Relaxed structures from a DFT study of an As vacancy near the interface of pseudomorphic In0.5Ga0.5P on GaAs(001)

They can include metastable forms and reference structures, such as a clean host or a free molecule. Learned potentials proposed many of the starting structures, and made any amorphous part.

A periodic cell (As47Ga76In20P48, charge -2, net moment 1 μB), relaxed in r2SCAN:
191
Lattice="11.3359 0 0 0 11.3359 0 0 0 33.8213" pbc="T T T"
Ga -0.001 0.009 0.691
Ga 5.665 0.005 0.694
Ga 2.829 2.834 0.662
Ga 8.5 2.841 0.659
Ga 0 5.682 0.696
Ga 5.665 5.672 0.691
Ga 2.829 8.505 0.66
Ga 8.5 8.508 0.661
As 1.407 1.434 2.096
As 7.067 1.449 2.09
As 4.251 4.239 2.084
As 9.937 4.232 2.083
As 1.397 7.128 2.1
As 7.073 7.109 2.087
As 4.257 9.9 2.088
As 9.93 9.909 2.087
Ga 8.505 0.013 3.497
Ga 0.01 2.845 3.542
Ga 5.651 2.843 3.538
Ga 2.819 5.672 3.503
Ga 8.511 5.672 3.494
Ga 5.659 8.5 3.536
Ga 2.826 11.319 3.52
Ga 0.001 8.541 3.564
As 4.228 1.414 4.93
As 9.926 1.416 4.927
As 1.419 4.266 4.941
As 7.085 4.267 4.909
As 4.227 7.087 4.928
As 9.924 7.088 4.924
As 7.085 9.933 4.912
As 1.417 9.944 4.998
Ga 8.503 2.841 6.334
Ga 5.655 5.673 6.342
Ga 8.509 8.519 6.339
Ga 5.654 11.332 6.346
Ga 0.026 0.092 6.443
Ga 2.826 2.832 6.392
Ga 0.006 5.693 6.388
Ga 2.798 8.441 6.427
As 7.111 1.391 7.732
As 9.886 4.273 7.737
As 7.05 7.127 7.729
As 4.275 4.245 7.75
As 4.214 9.944 7.761
As 9.95 9.906 7.757
As 1.348 1.6 7.912
As 1.483 6.938 7.888
Ga 5.687 2.81 9.127
Ga 8.474 5.704 9.123
Ga 2.804 0.07 9.171
Ga 0.029 8.445 9.157
Ga 5.628 8.51 9.174
Ga 8.534 11.334 9.172
Ga 0.024 3.28 9.5
Ga 2.761 5.238 9.501
As 9.937 1.463 10.536
As 4.233 7.036 10.53
As 4.198 1.516 10.575
As 7.087 4.249 10.554
As 9.979 6.991 10.562
As 1.417 9.916 10.561
As 7.086 9.916 10.559
Ga 0.083 5.115 11.593
Ga 2.738 3.35 11.654
Ga 5.616 0.015 11.951
Ga 0.03 0.067 11.953
Ga 8.478 2.791 11.975
Ga 5.692 5.706 11.966
Ga 2.809 8.426 11.952
Ga 8.559 8.479 11.953
As 1.503 1.57 13.225
As 1.347 6.884 13.2
As 7.065 1.374 13.384
As 9.899 4.222 13.363
As 4.282 4.285 13.375
As 7.122 7.099 13.381
As 4.21 9.907 13.352
As 9.957 9.933 13.352
Ga 2.805 0.061 14.711
Ga 0.012 2.804 14.711
Ga 2.827 5.685 14.747
Ga 0.034 8.411 14.654
Ga 5.661 8.512 14.748
Ga 5.664 2.826 14.753
Ga 8.52 5.663 14.789
Ga 8.518 11.312 14.792
As 1.407 9.881 16.116
As 4.25 1.433 16.185
As 9.946 1.426 16.187
As 1.407 4.224 16.171
As 7.08 4.222 16.194
As 4.255 7.107 16.184
As 9.951 7.102 16.183
As 7.075 9.891 16.199
Ga 5.664 0.002 17.581
Ga 2.824 2.833 17.606
Ga 8.516 2.828 17.613
Ga 0.015 5.657 17.575
Ga 5.663 5.662 17.576
Ga 2.835 8.52 17.59
Ga 8.511 8.49 17.612
Ga 0.005 11.299 17.555
P 1.471 1.311 18.909
P 7.145 1.33 18.922
P 4.191 4.332 18.922
P 9.873 4.332 18.924
P 1.481 7.006 18.913
P 7.144 6.99 18.92
P 4.195 10.004 18.922
P 9.867 9.993 18.922
In 0.007 2.819 20.323
In 5.669 2.833 20.327
Ga 2.835 5.67 20.349
In 0.005 8.493 20.329
In 5.67 8.497 20.325
Ga 8.506 5.66 20.353
Ga 2.834 11.334 20.352
Ga 8.505 11.33 20.351
P 4.122 1.431 21.772
P 9.79 1.427 21.772
P 1.549 4.231 21.768
P 7.216 4.232 21.773
P 4.123 7.098 21.772
P 9.79 7.095 21.773
P 1.548 9.901 21.773
P 7.216 9.899 21.771
Ga 2.835 2.833 23.201
Ga 8.503 2.83 23.202
In 0.002 5.661 23.176
In 5.669 5.666 23.177
Ga 2.836 8.5 23.202
Ga 8.503 8.499 23.202
In 0.001 11.333 23.178
In 5.669 11.333 23.176
P 1.534 1.416 24.62
P 7.202 1.415 24.62
P 9.802 4.249 24.621
P 4.135 4.25 24.621
P 1.534 7.082 24.619
P 7.202 7.083 24.621
P 4.135 9.918 24.621
P 9.802 9.917 24.621
Ga 2.834 0 26.038
Ga 8.502 -0.001 26.038
Ga 2.834 5.668 26.038
Ga 8.502 5.667 26.038
In 0.001 2.833 26.051
In 5.668 2.833 26.051
In 0.001 8.5 26.05
In 5.668 8.501 26.051
P 4.133 1.406 27.47
P 9.801 1.405 27.47
P 1.533 4.264 27.47
P 7.201 4.264 27.469
P 4.133 7.074 27.47
P 9.802 7.073 27.469
P 1.533 9.932 27.47
P 7.201 9.932 27.469
In 0 0.002 28.926
In 5.667 0.001 28.925
Ga 2.833 2.835 28.874
Ga 8.501 2.836 28.874
In 0 5.67 28.925
In 5.667 5.669 28.925
Ga 2.833 8.503 28.874
Ga 8.501 8.503 28.873
P 1.545 1.449 30.32
P 7.214 1.446 30.317
P 4.119 4.226 30.318
P 9.786 4.228 30.317
P 1.546 7.114 30.318
P 7.214 7.115 30.318
P 4.119 9.895 30.318
P 9.786 9.895 30.317
Ga 2.832 0.004 31.725
Ga 8.5 0.004 31.725
Ga 2.833 5.67 31.726
Ga 8.5 5.673 31.725
In 5.667 2.837 31.773
In 11.334 2.842 31.775
In 5.666 8.506 31.774
In 11.335 8.506 31.773
P 4.187 1.33 33.17
P 9.854 1.332 33.169
P 1.476 4.349 33.174
P 7.144 4.346 33.169
P 4.187 6.998 33.169
P 9.855 7 33.17
P 1.476 10.015 33.169
P 7.144 10.015 33.172

A periodic cell (As47Ga76In20P48, charge -2, net moment 1 μB), relaxed in r2SCAN:
191
Lattice="11.3359 0 0 0 11.3359 0 0 0 33.8213" pbc="T T T"
Ga 2.812 2.858 0.643
Ga 8.484 8.522 0.646
Ga 5.649 0.021 0.681
Ga 11.318 0.02 0.682
Ga 8.483 2.855 0.651
Ga 5.649 5.688 0.682
Ga 11.317 5.689 0.681
Ga 2.815 8.523 0.651
As 1.383 1.468 2.073
As 7.049 1.462 2.079
As 4.236 4.254 2.074
As 9.91 4.253 2.078
As 1.384 7.13 2.079
As 7.054 7.13 2.075
As 4.241 9.925 2.079
As 9.909 9.918 2.076
Ga 2.811 0.036 3.484
Ga 8.481 0.024 3.484
Ga 5.635 2.859 3.525
Ga 11.315 2.861 3.53
Ga 2.809 5.691 3.49
Ga 8.481 5.693 3.488
Ga 5.646 8.525 3.524
Ga 11.313 8.526 3.529
As 4.211 1.446 4.927
As 9.887 1.437 4.913
As 1.401 4.282 4.923
As 7.051 4.289 4.907
As 4.221 7.106 4.913
As 9.899 7.094 4.919
As 1.394 9.97 4.907
As 7.066 9.953 4.911
Ga 5.64 0.03 6.343
Ga 8.465 2.866 6.333
Ga 2.805 8.543 6.331
Ga 8.481 8.525 6.339
Ga 11.313 0.04 6.358
Ga 2.802 2.869 6.384
Ga 5.632 5.692 6.357
Ga 11.321 5.686 6.372
As 7.05 1.45 7.75
As 9.865 4.272 7.744
As 1.396 7.147 7.742
As 7.062 7.112 7.743
As 9.896 9.943 7.744
As 4.223 9.954 7.75
As 1.356 1.475 7.795
As 4.2 4.313 7.792
Ga 2.786 0.023 9.185
Ga 8.464 0.008 9.168
Ga 5.645 2.884 9.184
Ga 8.521 5.746 9.202
Ga 5.664 8.543 9.167
Ga 11.258 8.483 9.201
Ga 11.227 2.878 9.267
Ga 2.794 5.781 9.261
As 9.848 1.393 10.597
As 4.213 1.458 10.586
Ga 1.399 4.279 10.558
As 7.106 4.259 10.579
As 10.065 6.941 10.65
As 4.28 7.161 10.594
As 1.407 9.895 10.579
As 7.092 9.912 10.58
Ga 8.581 8.423 11.929
Ga 5.662 0.005 11.996
Ga 5.678 5.678 11.97
Ga 11.326 11.325 11.972
Ga 2.809 2.855 12.087
Ga 8.552 2.893 12.073
Ga 2.777 8.451 12.071
As 10.11 4.383 13.204
As 1.305 6.871 13.2
As 1.395 1.387 13.435
As 7.095 1.409 13.396
As 4.269 4.283 13.433
As 7.126 7.062 13.389
As 4.242 9.923 13.397
As 9.93 9.887 13.39
Ga 11.264 2.883 14.727
Ga 8.605 5.583 14.72
Ga 0.082 8.39 14.675
Ga 5.69 2.827 14.801
Ga 2.787 5.739 14.769
Ga 5.687 8.487 14.767
Ga 2.835 11.312 14.845
Ga 8.518 11.315 14.811
As 4.261 1.439 16.226
As 9.939 1.431 16.21
As 1.408 4.224 16.187
As 7.116 4.235 16.201
As 4.271 7.1 16.212
As 9.948 7.088 16.177
As 1.395 9.847 16.197
As 7.081 9.887 16.216
Ga 2.822 2.844 17.629
Ga 8.51 2.821 17.634
Ga 0.009 5.658 17.581
Ga 5.688 5.66 17.587
Ga 2.845 8.493 17.634
Ga 8.526 8.477 17.613
Ga 0.005 11.312 17.585
Ga 5.674 11.328 17.607
P 1.474 1.319 18.933
P 7.144 1.326 18.947
P 4.203 4.336 18.936
P 9.871 4.331 18.94
P 1.478 6.99 18.939
P 7.154 6.993 18.937
P 4.198 10 18.947
P 9.866 9.992 18.937
In 0.004 2.824 20.338
In 5.668 2.832 20.343
In 0.006 8.493 20.34
In 5.677 8.493 20.339
Ga 2.835 -0.001 20.369
Ga 2.84 5.665 20.365
Ga 8.51 5.661 20.366
Ga 8.507 11.326 20.366
P 4.119 1.433 21.789
P 9.789 1.429 21.786
P 1.549 4.231 21.783
P 7.215 4.234 21.787
P 4.123 7.1 21.787
P 9.791 7.098 21.788
P 1.547 9.902 21.787
P 7.216 9.9 21.788
In -0.001 -0.001 23.186
In 5.667 -0.001 23.185
Ga 2.832 2.835 23.213
Ga 8.501 2.833 23.211
In 0.002 5.665 23.184
In 5.668 5.668 23.186
Ga 2.834 8.503 23.211
Ga 8.503 8.501 23.213
P 1.529 1.42 24.63
P 7.197 1.419 24.629
P 4.13 4.256 24.631
P 9.798 4.255 24.629
P 1.531 7.087 24.628
P 7.198 7.087 24.631
P 4.13 9.924 24.631
P 9.798 9.923 24.631
Ga 2.829 0.006 26.043
Ga 8.497 0.005 26.043
Ga 2.829 5.674 26.043
Ga 8.498 5.673 26.042
In 5.663 2.838 26.055
In 11.331 2.838 26.055
In 5.664 8.507 26.055
In 11.332 8.505 26.054
P 4.125 1.415 27.474
P 9.793 1.414 27.474
P 1.525 4.272 27.474
P 7.193 4.271 27.473
P 4.125 7.083 27.474
P 9.793 7.082 27.474
P 1.525 9.94 27.473
P 7.193 9.939 27.474
In 5.658 0.01 28.924
In 11.326 0.009 28.923
Ga 2.824 2.845 28.874
Ga 8.492 2.845 28.873
In 5.659 5.678 28.923
In 11.327 5.678 28.924
Ga 2.824 8.513 28.872
Ga 8.493 8.512 28.873
P 1.534 1.458 30.317
P 7.202 1.458 30.316
P 4.107 4.239 30.317
P 9.774 4.238 30.317
P 1.535 7.127 30.316
P 7.202 7.125 30.317
P 4.106 9.907 30.317
P 9.775 9.907 30.317
Ga 2.819 0.016 31.72
Ga 8.487 0.016 31.719
Ga 2.82 5.686 31.718
Ga 8.487 5.683 31.72
In 5.654 2.849 31.767
In 11.32 2.849 31.767
In 5.654 8.517 31.767
In 11.323 8.518 31.767
P 4.171 1.346 33.164
P 9.838 1.345 33.165
P 1.459 4.364 33.16
P 7.129 4.361 33.165
P 4.172 7.014 33.165
P 9.84 7.013 33.163
P 1.461 10.029 33.165
P 7.128 10.029 33.163

A periodic cell (As47Ga76In20P48, charge -1), relaxed in r2SCAN:
191
Lattice="11.3359 0 0 0 11.3359 0 0 0 33.8213" pbc="T T T"
Ga 2.835 2.834 0.644
Ga 8.507 2.836 0.63
Ga 2.833 8.498 0.631
Ga 8.502 8.503 0.637
Ga 0.001 0.006 0.663
Ga 5.669 0 0.67
Ga -0.001 5.67 0.677
Ga 5.663 5.668 0.664
As 1.404 1.436 2.071
As 7.084 1.439 2.059
As 4.266 4.231 2.071
As 9.927 4.229 2.071
As 1.407 7.111 2.071
As 7.064 7.108 2.059
As 4.263 9.888 2.059
As 9.93 9.908 2.059
Ga 8.504 0.003 3.471
Ga 0.001 2.836 3.517
Ga 5.687 2.836 3.503
Ga 2.833 5.668 3.476
Ga 8.484 5.669 3.461
Ga 0.001 8.522 3.503
Ga 5.667 8.501 3.512
Ga 2.834 11.319 3.461
As 4.281 1.376 4.864
As 9.911 1.407 4.91
As 1.422 4.26 4.902
As 7.092 4.26 4.916
As 4.25 7.081 4.91
As 9.88 7.112 4.864
As 1.422 9.93 4.916
As 7.09 9.928 4.904
Ga 2.879 2.791 6.263
Ga 8.509 2.831 6.347
Ga 5.663 5.673 6.348
Ga 11.292 5.713 6.267
Ga 2.838 8.498 6.345
Ga 8.491 8.514 6.344
Ga 5.68 11.326 6.347
Ga 11.332 0.008 6.351
As 1.452 1.439 7.709
As 4.236 4.215 7.705
As 9.939 4.285 7.709
As 1.382 7.072 7.705
As 7.078 1.425 7.765
As 7.091 7.082 7.765
As 4.246 9.925 7.764
As 9.925 9.912 7.766
Ga 2.404 5.239 9.044
Ga 0.437 3.273 9.051
Ga 2.839 0.048 9.18
Ga 8.575 0.074 9.181
Ga 5.62 2.829 9.18
Ga 8.549 5.674 9.18
Ga 5.596 8.431 9.18
Ga 11.33 8.454 9.179
As 10.112 1.612 10.459
As 4.061 6.897 10.456
As 4.076 1.594 10.641
As 7.083 4.249 10.557
As 10.094 6.911 10.641
As 1.415 9.917 10.557
As 7.084 9.918 10.55
Ga 5.607 0.059 11.949
Ga 11.334 0.063 11.926
Ga 8.564 2.833 11.93
Ga 5.604 5.669 11.925
Ga 2.835 8.439 11.929
Ga 2.436 3.224 12.039
Ga 0.393 5.269 12.032
Ga 8.56 8.442 11.952
As 7.105 1.419 13.345
As 7.071 7.067 13.346
As 4.235 9.91 13.346
As 9.923 9.943 13.345
As 1.403 1.426 13.404
As 9.932 4.242 13.402
As 4.225 4.278 13.403
As 1.439 7.056 13.402
Ga 5.669 2.827 14.749
Ga 11.328 8.503 14.748
Ga 11.295 2.795 14.816
Ga 8.496 5.673 14.793
Ga 5.675 8.509 14.751
Ga 2.838 11.331 14.794
Ga 8.494 11.329 14.793
Ga 2.871 5.707 14.859
As 4.268 1.433 16.199
As 9.902 1.412 16.245
As 1.403 4.228 16.208
As 7.07 4.228 16.202
As 4.29 7.135 16.244
As 9.924 7.112 16.199
As 1.403 9.893 16.202
As 7.072 9.897 16.206
Ga 5.667 0.001 17.606
Ga 2.832 2.834 17.631
Ga 8.487 2.833 17.65
Ga -0.001 5.667 17.599
Ga 5.68 5.668 17.616
Ga 2.833 8.514 17.649
Ga 8.502 8.501 17.639
Ga 11.334 11.321 17.616
P 1.475 1.329 18.94
P 4.196 4.334 18.939
P 9.859 4.339 18.94
P 1.47 7.002 18.939
P 7.148 7 18.95
P 4.195 10.011 18.95
P 7.132 1.33 18.951
P 9.861 9.996 18.951
In 0 2.835 20.346
Ga 2.833 0.005 20.38
Ga 8.5 -0.001 20.378
In 5.662 2.835 20.359
Ga 2.831 5.666 20.37
Ga 8.506 5.668 20.381
In 0 8.496 20.359
In 5.667 8.502 20.354
P 4.117 1.434 21.795
P 9.789 1.434 21.785
P 1.546 4.236 21.786
P 7.215 4.236 21.788
P 4.118 7.098 21.784
P 9.79 7.097 21.795
P 1.547 9.905 21.788
P 7.214 9.903 21.79
In -0.001 0.001 23.192
In 5.667 0 23.195
Ga 2.831 2.836 23.219
Ga 8.502 2.834 23.216
In 0.002 5.665 23.196
In 5.666 5.669 23.191
Ga 2.833 8.501 23.216
Ga 8.501 8.502 23.22
P 1.532 1.417 24.63
P 7.202 1.417 24.629
P 9.801 4.25 24.63
P 4.133 4.253 24.629
P 1.535 7.085 24.63
P 7.2 7.085 24.629
P 4.133 9.918 24.629
P 9.802 9.921 24.629
Ga 2.833 0 26.043
Ga 8.502 0.001 26.044
Ga 2.834 5.669 26.045
Ga 8.501 5.668 26.043
In 5.668 2.835 26.056
In 11.334 2.833 26.059
In 0 8.503 26.056
In 5.667 8.502 26.058
P 4.134 1.405 27.469
P 9.801 1.405 27.473
P 1.534 4.263 27.47
P 7.201 4.263 27.471
P 4.133 7.073 27.473
P 9.801 7.074 27.469
P 1.533 9.931 27.471
P 7.201 9.932 27.47
In 0 0 28.922
In 5.667 0.001 28.92
Ga 2.834 2.834 28.867
Ga 8.501 2.835 28.871
In 5.667 5.668 28.922
In 11.335 5.669 28.918
Ga 2.833 8.502 28.871
Ga 8.502 8.502 28.869
P 1.55 1.445 30.311
P 7.215 1.444 30.311
P 4.118 4.223 30.312
P 9.788 4.227 30.311
P 1.546 7.111 30.312
P 7.216 7.112 30.312
P 4.12 9.893 30.312
P 9.787 9.892 30.311
Ga 2.834 0.001 31.712
Ga 8.502 0.001 31.71
Ga 2.831 5.666 31.711
Ga 8.502 5.669 31.712
In 0.004 2.838 31.756
In 5.667 2.834 31.76
In -0.001 8.502 31.759
In 5.668 8.503 31.758
P 9.861 1.331 33.149
P 4.189 1.327 33.159
P 1.478 4.342 33.163
P 7.147 4.342 33.155
P 4.186 6.992 33.15
P 9.858 6.995 33.159
P 1.479 10.01 33.155
P 7.147 10.01 33.156

A periodic cell (As47Ga76In20P48, charge -1), relaxed in r2SCAN:
191
Lattice="11.3359 0 0 0 11.3359 0 0 0 33.8213" pbc="T T T"
Ga 0.003 -0.001 0.695
Ga 5.668 0.002 0.699
Ga 2.846 2.834 0.668
Ga 8.503 2.838 0.663
Ga 5.667 5.666 0.695
Ga 11.325 5.669 0.701
Ga 2.832 8.504 0.663
Ga 8.503 8.501 0.667
As 1.404 1.446 2.092
As 7.076 1.444 2.099
As 4.283 4.222 2.11
As 9.91 4.239 2.11
As 1.408 7.101 2.093
As 7.071 7.102 2.099
As 4.255 9.904 2.1
As 9.937 9.893 2.1
Ga 2.831 0.017 3.506
Ga 8.51 0.007 3.496
Ga 0.004 2.851 3.538
Ga 2.83 5.653 3.498
Ga 8.469 5.663 3.54
Ga 0.002 8.488 3.547
Ga 5.66 8.496 3.536
Ga 5.702 2.84 3.579
As 4.241 1.436 4.947
As 9.915 1.433 4.928
As 1.422 4.26 4.946
As 4.245 7.056 4.928
As 9.92 7.053 4.947
As 1.421 9.929 4.928
As 7.089 9.927 4.912
As 7.09 4.259 5.039
Ga 5.681 0.016 6.333
Ga 11.33 0.02 6.338
Ga 2.839 8.485 6.333
Ga 8.489 8.488 6.33
Ga 2.837 2.86 6.406
Ga 11.334 5.646 6.409
Ga 8.602 2.86 6.454
Ga 5.568 5.643 6.457
As 4.295 9.876 7.713
As 9.875 9.961 7.714
As 1.435 1.39 7.766
As 7.061 1.461 7.755
As 7.107 7.045 7.756
As 1.399 7.119 7.764
As 10.126 4.167 7.953
As 4.046 4.335 7.953
Ga 11.298 8.561 9.107
Ga 2.872 11.279 9.108
Ga 8.477 0.028 9.153
Ga 5.609 2.875 9.159
Ga 8.56 5.628 9.16
Ga 5.692 8.475 9.152
Ga 0.39 2.749 9.575
Ga 2.44 5.755 9.575
As 4.216 1.405 10.528
As 9.955 7.1 10.528
As 9.922 1.387 10.574
As 7.083 4.249 10.563
As 4.248 7.12 10.573
As 1.416 9.918 10.555
As 7.084 9.918 10.553
Ga 2.383 2.754 11.546
Ga 0.447 5.745 11.545
Ga 5.676 0.035 11.964
Ga 8.567 2.874 11.965
Ga 5.601 5.629 11.96
Ga 8.493 8.466 11.966
Ga 2.88 8.558 11.992
Ga 11.29 11.282 11.989
As 4.033 4.161 13.162
As 10.126 4.357 13.162
As 1.39 1.379 13.354
As 7.106 1.452 13.355
As 7.072 7.035 13.353
As 1.455 7.107 13.352
As 9.872 9.888 13.397
As 4.286 9.967 13.398
Ga 5.569 2.857 14.643
Ga 11.325 2.863 14.689
Ga 2.845 5.636 14.73
Ga 8.598 5.646 14.685
Ga 2.842 0.021 14.798
Ga 8.484 0.016 14.804
Ga 5.685 8.486 14.76
Ga 11.327 8.481 14.752
As 7.072 4.23 16.076
As 4.262 1.461 16.186
As 9.934 1.463 16.164
As 1.405 4.227 16.167
As 4.258 7.083 16.164
As 9.933 7.085 16.184
As 1.404 9.896 16.177
As 7.072 9.896 16.198
Ga 5.699 5.664 17.54
Ga 0 0.012 17.569
Ga 5.661 0.005 17.582
Ga 2.829 2.848 17.612
Ga 8.469 2.837 17.57
Ga 0.005 5.652 17.578
Ga 2.833 8.489 17.6
Ga 8.508 8.495 17.614
P 1.472 1.337 18.914
P 7.137 1.337 18.909
P 4.214 4.343 18.899
P 9.842 4.328 18.898
P 1.472 6.995 18.914
P 7.143 6.996 18.91
P 4.188 10 18.909
P 9.868 10.008 18.909
Ga 8.502 0.002 20.345
In 5.666 2.837 20.328
In 11.322 2.835 20.32
Ga 2.846 5.669 20.343
Ga 8.502 5.664 20.348
In 0.003 8.503 20.327
In 5.666 8.5 20.323
Ga 2.829 11.334 20.349
P 4.12 1.43 21.763
P 9.786 1.43 21.767
P 1.547 4.236 21.753
P 7.215 4.236 21.768
P 4.123 7.1 21.767
P 9.789 7.099 21.762
P 1.547 9.904 21.768
P 7.215 9.904 21.76
In 5.668 -0.001 23.174
In 11.335 0 23.178
Ga 2.83 2.833 23.195
Ga 8.501 2.834 23.201
In 0.004 5.667 23.171
In 5.669 5.668 23.178
Ga 2.835 8.502 23.201
Ga 8.502 8.502 23.197
P 1.533 1.418 24.616
P 7.201 1.417 24.617
P 4.132 4.25 24.614
P 9.804 4.252 24.615
P 1.534 7.085 24.616
P 7.203 7.086 24.617
P 4.135 9.919 24.617
P 9.801 9.918 24.617
Ga 2.834 0.001 26.037
Ga 8.501 0 26.037
Ga 2.833 5.667 26.036
Ga 8.503 5.668 26.037
In 0 2.835 26.05
In 5.666 2.834 26.05
In -0.001 8.502 26.05
In 5.668 8.502 26.051
P 4.134 1.406 27.471
P 9.802 1.405 27.469
P 1.534 4.263 27.47
P 7.202 4.263 27.47
P 4.134 7.072 27.469
P 9.802 7.073 27.471
P 1.534 9.931 27.469
P 7.202 9.931 27.47
In 0 0.001 28.925
In 5.668 0 28.925
Ga 2.834 2.835 28.876
Ga 8.503 2.834 28.875
In 0 5.668 28.926
In 5.667 5.668 28.926
Ga 2.834 8.502 28.875
Ga 8.502 8.502 28.875
P 1.548 1.444 30.322
P 7.216 1.443 30.322
P 4.118 4.226 30.324
P 9.79 4.224 30.324
P 1.547 7.112 30.322
P 7.215 7.112 30.321
P 4.121 9.892 30.322
P 9.787 9.894 30.322
Ga 2.835 0 31.727
Ga 8.502 0.001 31.73
Ga 2.831 5.669 31.733
Ga 8.501 5.669 31.727
In 0.004 2.834 31.779
In 5.669 2.835 31.773
In -0.001 8.503 31.773
In 5.669 8.503 31.777
P 4.192 1.326 33.176
P 9.858 1.327 33.179
P 1.479 4.342 33.188
P 7.146 4.342 33.175
P 4.189 6.996 33.18
P 9.856 6.997 33.176
P 1.478 10.01 33.175
P 7.147 10.01 33.182

A periodic cell (As47Ga76In20P48, charge -1), relaxed in r2SCAN:
191
Lattice="11.3359 0 0 0 11.3359 0 0 0 33.8213" pbc="T T T"
Ga 8.54 2.856 0.642
Ga 2.86 8.52 0.645
Ga 0.029 0.026 0.677
Ga 5.701 0.026 0.684
Ga 2.876 2.86 0.654
Ga 0.032 5.702 0.688
Ga 5.693 5.686 0.677
Ga 8.534 8.527 0.652
As 1.434 1.473 2.068
As 7.122 1.461 2.078
As 4.313 4.247 2.096
As 9.97 4.252 2.071
As 1.434 7.147 2.095
As 7.102 7.125 2.068
As 4.289 9.919 2.068
As 9.964 9.929 2.083
Ga 2.868 0.037 3.463
Ga 8.552 0.038 3.5
Ga 0.048 2.873 3.529
Ga 5.754 2.865 3.544
Ga 2.861 5.685 3.483
Ga 8.541 5.693 3.469
Ga 5.702 8.527 3.507
Ga 0.039 8.563 3.551
As 4.311 1.418 4.884
As 9.963 1.463 4.938
As 1.457 4.29 4.929
As 4.285 7.102 4.892
As 9.937 7.109 4.898
As 7.129 9.947 4.903
As 1.447 10.032 4.94
As 7.201 4.274 4.95
Ga 5.724 0.023 6.335
Ga 2.915 2.836 6.302
Ga 5.727 5.689 6.303
Ga 11.318 5.695 6.348
Ga 8.54 8.535 6.333
Ga 2.868 8.554 6.284
Ga 0.045 0.128 6.431
Ga 8.652 2.894 6.456
As 4.306 4.283 7.686
As 7.125 7.091 7.734
As 1.435 7.157 7.656
As 4.296 9.916 7.719
As 7.136 1.437 7.753
As 1.508 1.575 7.85
As 9.933 9.973 7.755
As 10.165 4.23 7.934
Ga 2.574 5.463 9.034
Ga 2.884 0.009 9.118
Ga 5.664 2.837 9.122
Ga 8.534 5.611 9.11
Ga 0.051 8.543 9.109
Ga 8.558 0.061 9.229
Ga 5.62 8.424 9.151
Ga 1.017 3.462 9.551
As 10.075 1.554 10.447
As 4.109 6.95 10.457
As 9.912 7.105 10.505
As 7.053 9.898 10.529
As 4.23 1.438 10.563
As 7.077 4.24 10.551
As 1.413 9.957 10.552
Ga 2.43 2.776 11.72
Ga 11.228 0.014 11.93
Ga 8.506 2.733 11.871
Ga 5.554 5.606 11.915
Ga 2.821 8.471 11.883
Ga 8.436 8.481 11.975
Ga 5.638 11.317 11.958
Ga 11.086 5.832 12.172
As 4.05 4.153 13.222
As 7.013 7.014 13.344
As 1.358 1.324 13.399
As 7.06 1.393 13.363
As 9.843 4.174 13.392
As 1.426 7.07 13.379
As 4.21 9.882 13.357
As 9.863 9.894 13.371
Ga 5.545 2.804 14.671
Ga 11.319 2.778 14.779
Ga 2.816 5.59 14.778
Ga 8.422 5.632 14.81
Ga 5.631 8.463 14.752
Ga 11.276 8.482 14.772
Ga 2.793 11.28 14.805
Ga 8.453 11.309 14.804
As 4.219 1.402 16.189
As 9.884 1.406 16.21
As 1.368 4.199 16.208
As 6.978 4.174 16.166
As 4.22 7.062 16.186
As 9.879 7.065 16.198
As 1.366 9.851 16.215
As 7.031 9.862 16.201
Ga 2.8 2.799 17.63
Ga 8.437 2.801 17.615
Ga 5.627 5.636 17.593
Ga 11.293 5.634 17.601
Ga 2.796 8.452 17.634
Ga 8.462 8.473 17.633
Ga 5.629 11.308 17.594
Ga 11.297 11.305 17.605
P 1.439 1.303 18.935
P 7.099 1.301 18.935
P 4.16 4.305 18.933
P 9.81 4.303 18.921
P 1.434 6.962 18.94
P 7.103 6.969 18.93
P 4.157 9.97 18.926
P 9.827 9.973 18.936
In 11.299 2.813 20.338
In 5.639 8.48 20.344
In 11.309 8.479 20.35
In 5.638 2.812 20.35
Ga 2.804 5.637 20.372
Ga 8.47 5.644 20.367
Ga 2.806 11.309 20.367
Ga 8.472 11.313 20.369
P 4.094 1.407 21.78
P 9.762 1.41 21.779
P 1.516 4.21 21.78
P 7.19 4.215 21.782
P 4.094 7.077 21.778
P 9.762 7.076 21.779
P 1.523 9.883 21.782
P 7.189 9.882 21.78
Ga 2.814 2.816 23.212
Ga 8.485 2.819 23.213
In 5.651 5.656 23.19
In 11.319 5.655 23.19
Ga 2.818 8.486 23.213
Ga 8.485 8.486 23.212
In 5.652 11.323 23.191
In 11.319 11.324 23.189
P 1.519 1.404 24.627
P 7.189 1.405 24.626
P 4.119 4.237 24.622
P 9.788 4.238 24.625
P 1.52 7.073 24.626
P 7.188 7.073 24.625
P 4.12 9.905 24.624
P 9.788 9.906 24.623
Ga 2.829 5.662 26.043
Ga 8.497 5.662 26.043
Ga 2.829 11.33 26.043
Ga 8.498 11.331 26.044
In 5.664 2.832 26.057
In 11.332 2.832 26.058
In 5.664 8.499 26.057
In 11.332 8.501 26.058
P 4.133 1.401 27.469
P 9.801 1.402 27.471
P 1.533 4.261 27.471
P 7.201 4.261 27.472
P 4.133 7.069 27.47
P 9.8 7.07 27.469
P 1.533 9.93 27.473
P 7.201 9.928 27.471
In 0.009 0.01 28.928
In 5.676 0.007 28.924
Ga 2.842 2.838 28.873
Ga 8.511 2.839 28.875
In 0.007 5.676 28.924
In 5.677 5.676 28.925
Ga 2.842 8.507 28.873
Ga 8.509 8.506 28.873
P 1.561 1.454 30.319
P 7.227 1.45 30.314
P 4.131 4.231 30.313
P 9.802 4.232 30.318
P 1.558 7.119 30.314
P 7.227 7.12 30.318
P 4.132 9.899 30.316
P 9.799 9.899 30.313
Ga 2.856 0.015 31.721
Ga 8.522 0.014 31.717
Ga 2.854 5.683 31.716
Ga 8.523 5.684 31.722
In 0.028 2.858 31.774
In 5.69 2.851 31.765
In 0.02 8.52 31.765
In 5.689 8.519 31.77
P 4.216 1.345 33.165
P 9.883 1.343 33.157
P 1.51 4.368 33.174
P 7.17 4.356 33.164
P 4.21 7.008 33.162
P 9.882 7.015 33.165
P 1.501 10.026 33.164
P 7.171 10.027 33.167
